Relaxed structures from a DFT study of these cases:
- a 2-atom Mg cluster on bare monoclinic HfO2(-111)
- a single Mg adatom on bare monoclinic HfO2(-111)
- a 3-atom Mg cluster on bare monoclinic HfO2(-111)
- a 4-atom Mg cluster on bare monoclinic HfO2(-111)
- a 5-atom Mg cluster on bare monoclinic HfO2(-111)
- a 6-atom Mg cluster on bare monoclinic HfO2(-111)

They can include metastable forms and reference structures, such as a clean host or a free molecule. Learned potentials proposed many of the starting structures, and made any amorphous part.

A slab (Hf36Mg5O72), relaxed in r2SCAN+rVV10 with the first 36 atoms held:
113
Lattice="11.8704 0 0 -4.9449 11.0328 0 0 0 27.3" pbc="T T F"
O 7.924 3.174 2
O 2.319 6.852 2
O -3.286 10.529 2
O 10.59 0.416 2.448
O 4.985 4.093 2.448
O -0.62 7.771 2.448
O 4.385 0.5 2.553
O -1.22 4.177 2.553
O 5.045 7.855 2.553
O 8.164 0.628 2.949
Hf 9.442 2.306 2.904
O 2.559 4.306 2.949
Hf 3.837 5.984 2.904
O -3.046 7.983 2.949
Hf -1.768 9.662 2.904
O 1.771 1.988 3.136
O 8.036 5.665 3.136
O 2.431 9.343 3.136
Hf 3.79 2.556 3.16
Hf -1.815 6.234 3.16
Hf 4.451 9.911 3.16
Hf 6.25 0.095 3.445
Hf 0.579 0.316 3.425
Hf 0.645 3.772 3.445
Hf 6.844 3.994 3.425
Hf 6.91 7.45 3.445
Hf 1.239 7.671 3.425
O 5.826 2.098 3.943
O 0.221 5.776 3.943
O 6.486 9.454 3.943
O -0.571 2.208 4.154
O 5.695 5.886 4.154
O 0.09 9.564 4.154
O 8.513 3.06 4.492
O 2.908 6.738 4.492
O -2.697 10.416 4.492
O 3.745 2.889 5.123
O -1.875 6.567 5.133
O 4.384 10.25 5.132
O 6.639 0.17 5.506
O 1.033 3.864 5.498
O 7.293 7.529 5.504
O 0.229 0.269 5.739
O 6.492 3.941 5.729
O 0.884 7.617 5.729
Hf 5.512 2.012 6.041
Hf -0.132 5.701 6.032
Hf 6.129 9.398 6.052
O 4.221 0.423 6.224
O -1.392 4.104 6.204
O 4.877 7.774 6.207
Hf -0.285 2.251 6.296
Hf 5.975 5.917 6.258
Hf 0.369 9.603 6.277
Hf 8.538 3.497 6.498
Hf 2.936 7.203 6.478
O -1.575 9.019 6.544
Hf -2.677 10.865 6.49
O 9.655 1.677 6.561
O 4.034 5.352 6.557
Hf 2.775 3.761 6.711
Hf -2.846 7.459 6.745
Hf 8.386 0.102 6.781
O 1.801 1.825 7.018
O 8.018 5.505 7.036
O 2.411 9.176 7.04
O 7.246 1.929 7.287
O 1.614 5.612 7.285
O -3.998 9.289 7.286
O 4.51 2.889 7.61
O -1.102 6.551 7.646
O 5.142 10.228 7.644
O -0.203 2.728 8.288
O 5.982 6.333 8.308
O 0.354 9.989 8.312
O 3.248 7.249 8.623
O -2.374 10.898 8.644
O 8.875 3.626 8.656
O 2.443 3.693 8.804
O -3.191 7.367 8.824
O 3.037 10.992 8.859
Hf 1.464 1.752 9.212
Hf 7.713 5.38 9.189
Hf 2.056 9.062 9.202
Hf 2.002 5.66 9.335
Hf -3.631 9.363 9.414
Hf 7.649 2.007 9.493
O 6.468 3.8 9.526
O 0.197 0.114 9.597
Hf 4.484 3.228 9.568
Hf -1.124 6.909 9.613
O 0.891 7.436 9.629
Hf 5.073 10.542 9.689
O 5.682 1.457 9.776
O 6.285 8.771 9.769
O 9.713 1.54 9.861
O 0.092 5.13 9.901
Hf 5.091 7.095 9.894
Hf -0.555 10.879 9.908
Hf -1.193 3.472 9.952
O 3.877 5.285 10.243
O -1.595 8.884 10.172
O 3.287 1.721 10.251
O -2.411 5.454 10.396
O 3.773 8.988 10.459
O 0.441 2.482 10.789
O 6.722 6.248 10.815
O 1.075 9.954 10.805
Mg 0.189 0.741 11.808
Mg 2.675 10.444 11.79
Mg 8.371 6.351 11.961
Mg 9.242 1.756 12.126
Mg -2.361 9.139 12.182

A slab (Hf36Mg5O72), relaxed in r2SCAN+rVV10 with the first 36 atoms held:
113
Lattice="11.8704 0 0 -4.9449 11.0328 0 0 0 27.3" pbc="T T F"
O 7.924 3.174 2
O 2.319 6.852 2
O -3.286 10.529 2
O 10.59 0.416 2.448
O 4.985 4.093 2.448
O -0.62 7.771 2.448
O 4.385 0.5 2.553
O -1.22 4.177 2.553
O 5.045 7.855 2.553
O 8.164 0.628 2.949
Hf 9.442 2.306 2.904
O 2.559 4.306 2.949
Hf 3.837 5.984 2.904
O -3.046 7.983 2.949
Hf -1.768 9.662 2.904
O 1.771 1.988 3.136
O 8.036 5.665 3.136
O 2.431 9.343 3.136
Hf 3.79 2.556 3.16
Hf -1.815 6.234 3.16
Hf 4.451 9.911 3.16
Hf 6.25 0.095 3.445
Hf 0.579 0.316 3.425
Hf 0.645 3.772 3.445
Hf 6.844 3.994 3.425
Hf 6.91 7.45 3.445
Hf 1.239 7.671 3.425
O 5.826 2.098 3.943
O 0.221 5.776 3.943
O 6.486 9.454 3.943
O -0.571 2.208 4.154
O 5.695 5.886 4.154
O 0.09 9.564 4.154
O 8.513 3.06 4.492
O 2.908 6.738 4.492
O -2.697 10.416 4.492
O 3.751 2.893 5.125
O -1.87 6.577 5.129
O 4.381 10.252 5.136
O 6.645 0.172 5.511
O 1.034 3.863 5.496
O 7.293 7.533 5.5
O 0.225 0.271 5.736
O 6.491 3.936 5.735
O 0.889 7.625 5.734
Hf 5.513 2.012 6.043
Hf -0.126 5.702 6.028
Hf 6.126 9.398 6.051
O 4.218 0.425 6.2
O -1.393 4.107 6.19
O 4.874 7.777 6.204
Hf -0.292 2.252 6.292
Hf 5.975 5.919 6.257
Hf 0.379 9.606 6.287
Hf 8.539 3.503 6.493
Hf 2.932 7.21 6.491
Hf -2.677 10.873 6.478
O 9.645 1.677 6.566
O 4.039 5.344 6.564
O -1.567 9.027 6.563
Hf 2.776 3.761 6.71
Hf -2.843 7.462 6.735
Hf 8.384 0.091 6.795
O 1.793 1.832 7.008
O 8.024 5.51 7.024
O 2.417 9.178 7.08
O 7.241 1.926 7.307
O 1.608 5.606 7.278
O -3.996 9.292 7.277
O 4.509 2.852 7.636
O -1.1 6.549 7.639
O 5.147 10.23 7.652
O -0.214 2.728 8.284
O 6.002 6.366 8.29
O 0.385 10.07 8.303
O 8.9 3.647 8.647
O 3.244 7.204 8.609
O -2.396 10.917 8.618
O 2.441 3.704 8.798
O -3.181 7.372 8.813
O 3.043 11.01 8.887
Hf 1.447 1.767 9.196
Hf 7.716 5.398 9.184
Hf 2.005 5.665 9.327
Hf 2.079 9.102 9.292
O 6.464 3.804 9.447
Hf -3.63 9.362 9.394
Hf 7.69 2.043 9.468
O 0.204 0.12 9.628
Hf 4.484 3.261 9.585
Hf -1.114 6.922 9.599
O 0.897 7.46 9.616
Hf 5.076 10.519 9.702
O 6.332 8.77 9.77
O 9.706 1.543 9.888
O 0.091 5.151 9.897
Hf 5.083 7.115 9.875
Hf -0.615 10.884 9.862
Hf -1.195 3.498 9.959
O 5.731 1.472 10.066
O -1.588 8.918 10.127
O 3.289 1.728 10.202
O 3.893 5.266 10.24
O 3.882 8.908 10.324
O -2.403 5.48 10.391
O 0.452 2.507 10.784
O 6.728 6.248 10.804
O 0.998 9.96 10.817
Mg 6.729 0.397 11.777
Mg 0.195 0.77 11.8
Mg 8.374 6.407 11.935
Mg 9.284 1.734 12.107
Mg -2.283 9.178 12.171

A slab (Hf36Mg5O72), relaxed in r2SCAN+rVV10 with the first 36 atoms held:
113
Lattice="11.8704 0 0 -4.9449 11.0328 0 0 0 27.3" pbc="T T F"
O 7.924 3.174 2
O 2.319 6.852 2
O -3.286 10.529 2
O 10.59 0.416 2.448
O 4.985 4.093 2.448
O -0.62 7.771 2.448
O 4.385 0.5 2.553
O -1.22 4.177 2.553
O 5.045 7.855 2.553
O 8.164 0.628 2.949
Hf 9.442 2.306 2.904
O 2.559 4.306 2.949
Hf 3.837 5.984 2.904
O -3.046 7.983 2.949
Hf -1.768 9.662 2.904
O 1.771 1.988 3.136
O 8.036 5.665 3.136
O 2.431 9.343 3.136
Hf 3.79 2.556 3.16
Hf -1.815 6.234 3.16
Hf 4.451 9.911 3.16
Hf 6.25 0.095 3.445
Hf 0.579 0.316 3.425
Hf 0.645 3.772 3.445
Hf 6.844 3.994 3.425
Hf 6.91 7.45 3.445
Hf 1.239 7.671 3.425
O 5.826 2.098 3.943
O 0.221 5.776 3.943
O 6.486 9.454 3.943
O -0.571 2.208 4.154
O 5.695 5.886 4.154
O 0.09 9.564 4.154
O 8.513 3.06 4.492
O 2.908 6.738 4.492
O -2.697 10.416 4.492
O 3.747 2.889 5.122
O -1.872 6.572 5.13
O 4.383 10.252 5.136
O 6.644 0.171 5.511
O 1.031 3.862 5.495
O 7.293 7.532 5.502
O 0.227 0.27 5.736
O 6.493 3.938 5.733
O 0.889 7.623 5.733
Hf 5.512 2.012 6.042
Hf -0.128 5.702 6.03
Hf 6.129 9.398 6.052
O 4.222 0.424 6.216
O -1.392 4.106 6.201
O 4.875 7.777 6.204
Hf -0.29 2.25 6.292
Hf 5.975 5.919 6.257
Hf 0.376 9.604 6.287
Hf 8.539 3.5 6.495
Hf 2.934 7.207 6.485
Hf -2.676 10.871 6.483
O 9.648 1.675 6.564
O 4.036 5.347 6.556
O -1.57 9.025 6.553
Hf 2.775 3.763 6.707
Hf -2.842 7.462 6.739
Hf 8.386 0.092 6.793
O 1.792 1.83 7.012
O 8.024 5.506 7.029
O 2.418 9.177 7.07
O 7.243 1.926 7.301
O 1.609 5.605 7.278
O -3.994 9.294 7.28
O 4.506 2.875 7.617
O -1.095 6.555 7.642
O 5.15 10.233 7.652
O -0.22 2.717 8.289
O 5.995 6.356 8.293
O 0.373 10.022 8.312
O 3.237 7.213 8.606
O -2.384 10.915 8.629
O 8.883 3.628 8.655
O 2.439 3.697 8.797
O -3.18 7.37 8.816
O 3.043 11 8.884
Hf 1.453 1.763 9.204
Hf 7.714 5.394 9.184
Hf 2.005 5.661 9.329
Hf 2.08 9.08 9.262
Hf -3.623 9.363 9.402
Hf 7.655 2.026 9.475
O 6.465 3.809 9.486
O 0.203 0.117 9.627
Hf 4.481 3.244 9.57
Hf -1.116 6.917 9.607
O 0.9 7.448 9.64
Hf 5.077 10.516 9.701
O 6.33 8.768 9.772
O 5.694 1.467 9.86
O 9.686 1.532 9.913
O 0.089 5.138 9.89
Hf 5.087 7.109 9.881
Hf -0.588 10.892 9.876
Hf -1.196 3.489 9.953
O -1.589 8.903 10.148
O 3.281 1.729 10.233
O 3.887 5.276 10.238
O 3.87 8.912 10.338
O -2.404 5.462 10.383
O 0.442 2.495 10.787
O 6.733 6.251 10.806
O 1.025 9.961 10.82
Mg 0.215 0.744 11.8
Mg 7.074 0.015 11.939
Mg 8.381 6.359 11.949
Mg 9.32 1.781 12.13
Mg -2.31 9.142 12.173

A slab (Hf36Mg5O72), relaxed in PBEsol with the first 36 atoms held:
113
Lattice="11.8704 0 0 -4.9449 11.0328 0 0 0 27.3" pbc="T T F"
O 7.924 3.174 2
O 2.319 6.852 2
O -3.286 10.529 2
O 10.59 0.416 2.448
O 4.985 4.093 2.448
O -0.62 7.771 2.448
O 4.385 0.5 2.553
O -1.22 4.177 2.553
O 5.045 7.855 2.553
O 8.164 0.628 2.949
Hf 9.442 2.306 2.904
O 2.559 4.306 2.949
Hf 3.837 5.984 2.904
O -3.046 7.983 2.949
Hf -1.768 9.662 2.904
O 1.771 1.988 3.136
O 8.036 5.665 3.136
O 2.431 9.343 3.136
Hf 3.79 2.556 3.16
Hf -1.815 6.234 3.16
Hf 4.451 9.911 3.16
Hf 6.25 0.095 3.445
Hf 0.579 0.316 3.425
Hf 0.645 3.772 3.445
Hf 6.844 3.994 3.425
Hf 6.91 7.45 3.445
Hf 1.239 7.671 3.425
O 5.826 2.098 3.943
O 0.221 5.776 3.943
O 6.486 9.454 3.943
O -0.571 2.208 4.154
O 5.695 5.886 4.154
O 0.09 9.564 4.154
O 8.513 3.06 4.492
O 2.908 6.738 4.492
O -2.697 10.416 4.492
O 3.744 2.887 5.123
O -1.877 6.563 5.133
O 4.381 10.245 5.132
O 6.637 0.17 5.504
O 1.03 3.864 5.497
O 7.291 7.532 5.503
O 0.231 0.266 5.736
O 6.492 3.939 5.726
O 0.885 7.615 5.726
Hf 5.51 2.007 6.034
Hf -0.135 5.696 6.025
Hf 6.124 9.395 6.046
O 4.218 0.421 6.219
O -1.394 4.101 6.205
O 4.873 7.771 6.206
Hf -0.282 2.252 6.294
Hf 5.977 5.919 6.255
Hf 0.37 9.605 6.274
Hf 8.532 3.493 6.496
Hf 2.929 7.2 6.479
O -1.576 9.019 6.543
Hf -2.683 10.864 6.489
O 9.655 1.677 6.558
O 4.035 5.352 6.561
Hf 2.775 3.761 6.715
Hf -2.845 7.46 6.748
Hf 8.387 0.103 6.785
O 1.797 1.825 7.019
O 8.011 5.504 7.036
O 2.401 9.174 7.043
O 7.244 1.926 7.285
O 1.615 5.608 7.282
O -3.998 9.284 7.288
O 4.509 2.886 7.606
O -1.103 6.553 7.641
O 5.138 10.223 7.64
O -0.201 2.733 8.285
O 5.983 6.344 8.304
O 0.352 10.001 8.31
O 8.87 3.624 8.65
O 3.241 7.25 8.624
O -2.37 10.899 8.637
O 2.442 3.69 8.805
O -3.191 7.363 8.825
O 3.029 10.989 8.855
Hf 1.461 1.743 9.215
Hf 7.71 5.375 9.187
Hf 2.049 9.06 9.203
Hf 2.004 5.661 9.329
Hf -3.631 9.368 9.402
Hf 7.649 2.007 9.485
O 6.467 3.795 9.527
O 0.188 0.109 9.566
Hf 4.481 3.228 9.562
Hf -1.128 6.905 9.607
O 0.888 7.434 9.634
Hf 5.066 10.541 9.686
O 5.684 1.46 9.795
O 9.71 1.543 9.839
O 6.29 8.774 9.797
Hf -1.191 3.472 9.934
O 0.095 5.132 9.903
Hf 5.092 7.094 9.891
Hf -0.562 10.882 9.896
O 3.291 1.72 10.245
O 3.877 5.284 10.234
O -1.592 8.875 10.168
O -2.405 5.438 10.386
O 3.771 8.99 10.451
O 0.422 2.475 10.788
O 6.713 6.239 10.809
O 1.052 9.954 10.81
Mg 0.178 0.711 11.8
Mg 2.678 10.495 11.756
Mg 8.374 6.351 11.957
Mg 9.259 1.778 12.117
Mg -2.428 9.163 12.164

A slab (Hf36Mg5O72), relaxed in rev-vdW-DF2 with the first 36 atoms held:
113
Lattice="11.8704 0 0 -4.9449 11.0328 0 0 0 27.3" pbc="T T F"
O 7.924 3.174 2
O 2.319 6.852 2
O -3.286 10.529 2
O 10.59 0.416 2.448
O 4.985 4.093 2.448
O -0.62 7.771 2.448
O 4.385 0.5 2.553
O -1.22 4.177 2.553
O 5.045 7.855 2.553
O 8.164 0.628 2.949
Hf 9.442 2.306 2.904
O 2.559 4.306 2.949
Hf 3.837 5.984 2.904
O -3.046 7.983 2.949
Hf -1.768 9.662 2.904
O 1.771 1.988 3.136
O 8.036 5.665 3.136
O 2.431 9.343 3.136
Hf 3.79 2.556 3.16
Hf -1.815 6.234 3.16
Hf 4.451 9.911 3.16
Hf 6.25 0.095 3.445
Hf 0.579 0.316 3.425
Hf 0.645 3.772 3.445
Hf 6.844 3.994 3.425
Hf 6.91 7.45 3.445
Hf 1.239 7.671 3.425
O 5.826 2.098 3.943
O 0.221 5.776 3.943
O 6.486 9.454 3.943
O -0.571 2.208 4.154
O 5.695 5.886 4.154
O 0.09 9.564 4.154
O 8.513 3.06 4.492
O 2.908 6.738 4.492
O -2.697 10.416 4.492
O 3.74 2.89 5.137
O -1.88 6.565 5.147
O 4.379 10.25 5.147
O 6.642 0.171 5.519
O 1.036 3.865 5.511
O 7.296 7.534 5.517
O 6.49 3.938 5.747
O 0.882 7.614 5.745
O 0.227 0.265 5.758
Hf -0.133 5.698 6.046
Hf 5.51 2.011 6.057
Hf 6.122 9.397 6.068
O 4.215 0.42 6.238
O -1.398 4.101 6.22
O 4.869 7.771 6.221
Hf -0.282 2.253 6.321
Hf 5.976 5.92 6.28
Hf 0.371 9.604 6.296
Hf 8.53 3.491 6.519
Hf 2.927 7.195 6.499
Hf -2.685 10.86 6.509
O 9.655 1.672 6.587
O 4.034 5.346 6.584
O -1.577 9.014 6.565
Hf 2.773 3.752 6.745
Hf 8.384 0.094 6.815
Hf -2.847 7.449 6.775
O 1.795 1.821 7.054
O 8.011 5.503 7.069
O 2.403 9.172 7.073
O 7.239 1.923 7.324
O 1.607 5.603 7.32
O -4.004 9.28 7.326
O 4.511 2.876 7.65
O -1.099 6.542 7.682
O 5.138 10.21 7.68
O -0.209 2.736 8.326
O 5.978 6.344 8.347
O 0.345 9.989 8.35
O 8.873 3.628 8.692
O 3.246 7.246 8.658
O -2.36 10.894 8.676
O 2.442 3.686 8.85
O -3.191 7.358 8.868
O 3.028 10.983 8.904
Hf 7.71 5.383 9.244
Hf 1.452 1.745 9.271
Hf 2.056 9.06 9.254
Hf 2.001 5.657 9.382
Hf 7.645 2.004 9.539
Hf -3.631 9.365 9.45
O 0.186 0.11 9.606
Hf 4.476 3.221 9.62
O 6.463 3.797 9.585
Hf -1.131 6.902 9.659
O 0.884 7.436 9.682
Hf 5.068 10.537 9.744
O 5.678 1.449 9.845
O 9.7 1.535 9.908
O 6.299 8.77 9.865
Hf -1.202 3.471 10.002
O 0.095 5.127 9.972
Hf 5.085 7.09 9.953
Hf -0.564 10.867 9.955
O 3.279 1.711 10.328
O 3.868 5.281 10.31
O -1.618 8.864 10.262
O -2.411 5.442 10.469
O 3.773 8.972 10.522
O 0.42 2.472 10.856
O 6.708 6.236 10.878
O 1.056 9.944 10.872
Mg 0.173 0.711 11.916
Mg 2.67 10.452 11.885
Mg 8.348 6.327 12.091
Mg 9.227 1.784 12.218
Mg -2.501 9.159 12.287

A slab (Hf36Mg5O72), relaxed in PBEsol with the first 36 atoms held:
113
Lattice="11.8704 0 0 -4.9449 11.0328 0 0 0 27.3" pbc="T T F"
O 7.924 3.174 2
O 2.319 6.852 2
O -3.286 10.529 2
O 10.59 0.416 2.448
O 4.985 4.093 2.448
O -0.62 7.771 2.448
O 4.385 0.5 2.553
O -1.22 4.177 2.553
O 5.045 7.855 2.553
O 8.164 0.628 2.949
Hf 9.442 2.306 2.904
O 2.559 4.306 2.949
Hf 3.837 5.984 2.904
O -3.046 7.983 2.949
Hf -1.768 9.662 2.904
O 1.771 1.988 3.136
O 8.036 5.665 3.136
O 2.431 9.343 3.136
Hf 3.79 2.556 3.16
Hf -1.815 6.234 3.16
Hf 4.451 9.911 3.16
Hf 6.25 0.095 3.445
Hf 0.579 0.316 3.425
Hf 0.645 3.772 3.445
Hf 6.844 3.994 3.425
Hf 6.91 7.45 3.445
Hf 1.239 7.671 3.425
O 5.826 2.098 3.943
O 0.221 5.776 3.943
O 6.486 9.454 3.943
O -0.571 2.208 4.154
O 5.695 5.886 4.154
O 0.09 9.564 4.154
O 8.513 3.06 4.492
O 2.908 6.738 4.492
O -2.697 10.416 4.492
O 3.734 2.887 5.118
O -1.872 6.566 5.128
O 4.395 10.254 5.14
O 6.64 0.169 5.506
O 1.026 3.856 5.495
O 7.296 7.543 5.501
O 0.23 0.266 5.732
O 6.493 3.94 5.731
O 0.889 7.621 5.728
Hf 5.498 2.013 6.043
Hf -0.126 5.691 6.018
Hf 6.128 9.392 6.036
O 4.213 0.418 6.2
O -1.396 4.104 6.222
O 4.875 7.781 6.186
Hf -0.288 2.254 6.294
Hf 5.983 5.92 6.266
Hf 0.378 9.603 6.28
Hf 8.519 3.5 6.502
Hf 2.933 7.209 6.477
Hf -2.676 10.889 6.487
O 9.645 1.672 6.564
O 4.048 5.351 6.58
O -1.579 9.034 6.571
Hf 2.787 3.748 6.723
Hf -2.84 7.45 6.73
Hf 8.378 0.102 6.784
O 1.756 1.835 7.042
O 8.031 5.505 7.039
O 2.431 9.187 7.041
O 7.228 1.916 7.286
O 1.619 5.596 7.257
O -3.994 9.296 7.292
O 4.484 2.854 7.602
O -1.089 6.577 7.618
O 5.184 10.236 7.675
O -0.27 2.682 8.314
O 6.043 6.433 8.279
O 0.387 10.018 8.297
O 8.831 3.594 8.648
O 3.242 7.239 8.59
O -2.406 10.957 8.647
O 2.405 3.673 8.818
O -3.189 7.361 8.809
O 3.07 11.012 8.863
Hf 7.742 5.418 9.245
Hf 2.125 9.087 9.248
Hf 1.383 1.771 9.275
Hf 1.986 5.678 9.296
Hf -3.609 9.35 9.341
Hf 7.609 2.003 9.471
O 6.413 3.808 9.48
Hf 4.396 3.249 9.613
Hf -1.12 6.94 9.572
O 0.897 7.46 9.585
Hf 5.111 10.53 9.682
O 0.246 0.092 9.817
O 5.624 1.423 9.802
Hf -1.269 3.553 9.914
O 0.097 5.16 9.856
Hf 5.072 7.108 9.852
O 6.388 8.756 9.887
Hf -0.576 10.794 9.894
O 9.661 1.536 10.009
O 3.847 5.309 10.18
O -1.739 8.941 10.206
O -2.311 5.446 10.26
O 3.927 8.944 10.307
O 3.194 1.717 10.387
O 0.387 2.63 10.813
O 6.549 6.058 10.82
O 1.054 9.865 10.761
Mg 6.351 4.199 11.696
Mg 6.553 0.126 12.107
Mg -0.303 1.386 12.144
Mg 8.817 2.012 12.215
Mg 4.29 1.887 12.331

A slab (Hf36Mg5O72), relaxed in rev-vdW-DF2 with the first 36 atoms held:
113
Lattice="11.8704 0 0 -4.9449 11.0328 0 0 0 27.3" pbc="T T F"
O 7.924 3.174 2
O 2.319 6.852 2
O -3.286 10.529 2
O 10.59 0.416 2.448
O 4.985 4.093 2.448
O -0.62 7.771 2.448
O 4.385 0.5 2.553
O -1.22 4.177 2.553
O 5.045 7.855 2.553
O 8.164 0.628 2.949
Hf 9.442 2.306 2.904
O 2.559 4.306 2.949
Hf 3.837 5.984 2.904
O -3.046 7.983 2.949
Hf -1.768 9.662 2.904
O 1.771 1.988 3.136
O 8.036 5.665 3.136
O 2.431 9.343 3.136
Hf 3.79 2.556 3.16
Hf -1.815 6.234 3.16
Hf 4.451 9.911 3.16
Hf 6.25 0.095 3.445
Hf 0.579 0.316 3.425
Hf 0.645 3.772 3.445
Hf 6.844 3.994 3.425
Hf 6.91 7.45 3.445
Hf 1.239 7.671 3.425
O 5.826 2.098 3.943
O 0.221 5.776 3.943
O 6.486 9.454 3.943
O -0.571 2.208 4.154
O 5.695 5.886 4.154
O 0.09 9.564 4.154
O 8.513 3.06 4.492
O 2.908 6.738 4.492
O -2.697 10.416 4.492
O 3.729 2.892 5.133
O -1.876 6.563 5.143
O 4.391 10.258 5.152
O 6.644 0.171 5.519
O 1.03 3.858 5.51
O 7.303 7.541 5.513
O 6.49 3.941 5.75
O 0.886 7.62 5.749
O 0.226 0.266 5.753
Hf -0.123 5.693 6.041
Hf 5.495 2.019 6.065
Hf 6.132 9.392 6.051
O 4.212 0.417 6.219
O -1.398 4.103 6.248
O 4.873 7.78 6.199
Hf -0.288 2.255 6.324
Hf 5.982 5.921 6.292
Hf 0.377 9.602 6.304
Hf 8.517 3.495 6.524
Hf 2.932 7.207 6.5
Hf -2.678 10.887 6.51
O 9.644 1.664 6.592
O 4.047 5.349 6.607
O -1.579 9.028 6.59
Hf 8.367 0.095 6.806
Hf 2.783 3.741 6.757
Hf -2.839 7.44 6.757
O 1.753 1.833 7.077
O 8.029 5.498 7.075
O 2.431 9.187 7.073
O 7.219 1.915 7.323
O 1.612 5.594 7.3
O -3.999 9.287 7.324
O 4.482 2.845 7.644
O -1.079 6.572 7.663
O 5.178 10.215 7.704
O 6.036 6.441 8.323
O 0.382 10.002 8.341
O -0.282 2.676 8.365
O 3.246 7.244 8.629
O 8.838 3.58 8.69
O -2.378 10.952 8.676
O -3.187 7.356 8.849
O 2.407 3.67 8.869
O 3.075 11.02 8.903
Hf 1.374 1.764 9.34
Hf 7.736 5.417 9.3
Hf 2.125 9.094 9.31
Hf 1.984 5.678 9.353
Hf -3.607 9.344 9.384
Hf 7.6 2.004 9.531
O 6.4 3.812 9.522
Hf -1.121 6.938 9.633
O 0.233 0.085 9.745
Hf 4.396 3.241 9.676
O 0.899 7.465 9.666
Hf 5.128 10.537 9.701
O 5.617 1.422 9.839
O 0.094 5.151 9.922
Hf 5.067 7.11 9.916
Hf -0.577 10.791 9.95
Hf -1.277 3.545 9.982
O 6.399 8.757 9.973
O 9.644 1.509 10.147
O 3.837 5.316 10.261
O -2.322 5.446 10.332
O -1.739 8.94 10.282
O 3.931 8.956 10.376
O 3.186 1.703 10.471
O 1.073 9.899 10.838
O 0.397 2.623 10.897
O 6.549 6.057 10.889
Mg 6.333 4.205 11.797
Mg 6.53 0.142 12.245
Mg 8.856 2.035 12.277
Mg 4.154 1.874 12.449
Mg -0.133 1.968 12.664

A slab (Hf36Mg6O72), relaxed in r2SCAN+rVV10 with the first 36 atoms held:
114
Lattice="11.8704 0 0 -4.9449 11.0328 0 0 0 27.3" pbc="T T F"
O 7.924 3.174 2
O 2.319 6.852 2
O -3.286 10.529 2
O 10.59 0.416 2.448
O 4.985 4.093 2.448
O -0.62 7.771 2.448
O 4.385 0.5 2.553
O -1.22 4.177 2.553
O 5.045 7.855 2.553
O 8.164 0.628 2.949
Hf 9.442 2.306 2.904
O 2.559 4.306 2.949
Hf 3.837 5.984 2.904
O -3.046 7.983 2.949
Hf -1.768 9.662 2.904
O 1.771 1.988 3.136
O 8.036 5.665 3.136
O 2.431 9.343 3.136
Hf 3.79 2.556 3.16
Hf -1.815 6.234 3.16
Hf 4.451 9.911 3.16
Hf 6.25 0.095 3.445
Hf 0.579 0.316 3.425
Hf 0.645 3.772 3.445
Hf 6.844 3.994 3.425
Hf 6.91 7.45 3.445
Hf 1.239 7.671 3.425
O 5.826 2.098 3.943
O 0.221 5.776 3.943
O 6.486 9.454 3.943
O -0.571 2.208 4.154
O 5.695 5.886 4.154
O 0.09 9.564 4.154
O 8.513 3.06 4.492
O 2.908 6.738 4.492
O -2.697 10.416 4.492
O 3.722 2.893 5.127
O -1.865 6.563 5.125
O 4.393 10.251 5.132
O 6.637 0.161 5.502
O 1.034 3.85 5.501
O 7.295 7.537 5.499
O 0.232 0.269 5.725
O 6.49 3.949 5.738
O 0.893 7.618 5.738
Hf 5.487 2.029 6.047
Hf -0.105 5.69 6.037
Hf 6.135 9.384 6.027
O 4.223 0.418 6.215
O -1.391 4.105 6.218
O 4.874 7.786 6.218
Hf -0.29 2.245 6.263
Hf 5.98 5.927 6.297
Hf 0.381 9.591 6.283
Hf 8.521 3.51 6.494
Hf 2.929 7.192 6.505
Hf -2.665 10.888 6.478
O 9.645 1.672 6.557
O 4.042 5.354 6.576
O -1.576 9.031 6.554
Hf -2.83 7.441 6.718
Hf 8.361 0.102 6.753
Hf 2.784 3.767 6.761
O 8.045 5.505 7.042
O 1.755 1.832 7.064
O 2.444 9.183 7.059
O 7.22 1.922 7.27
O 1.624 5.599 7.292
O -3.99 9.289 7.273
O 4.488 2.866 7.617
O -1.083 6.582 7.617
O 5.187 10.262 7.635
O -0.263 2.699 8.285
O 6.026 6.396 8.304
O 0.385 9.965 8.309
O 8.822 3.555 8.637
O -2.371 10.936 8.611
O 3.232 7.25 8.674
O 8.024 0.013 8.841
O -3.164 7.365 8.802
O 2.424 3.676 8.87
Hf 1.419 1.762 9.255
Hf 7.706 5.434 9.252
Hf 2.114 9.095 9.287
Hf -3.595 9.351 9.315
Hf 2.011 5.679 9.432
Hf 7.629 1.986 9.454
O 0.25 0.129 9.626
Hf 4.482 3.219 9.646
O 6.476 3.791 9.567
Hf -1.129 6.901 9.579
O 0.874 7.465 9.63
Hf 5.149 10.616 9.593
O 5.643 1.389 9.715
O 0.058 5.128 9.722
Hf -1.237 3.495 9.822
Hf 5.069 7.24 9.913
O 6.39 8.854 9.87
Hf -0.59 10.785 9.871
O 9.608 1.574 10.12
O 4.036 5.247 10.079
O -1.734 8.949 10.213
O -2.329 5.369 10.28
O 3.956 9.083 10.291
O 3.192 1.633 10.362
O 0.354 2.659 10.807
O 6.757 6.354 10.767
O 1.095 9.956 10.796
Mg 6.28 0.297 12.146
Mg 3.852 5.094 12.157
Mg 1.306 3.504 12.277
Mg 3.729 1.825 12.422
Mg 6.51 3.186 12.36
Mg 6.602 6.069 12.677
